[DFT-PBE] AlSc2N3 (Immm): calculated minimum vertical band gap = 1.623 eV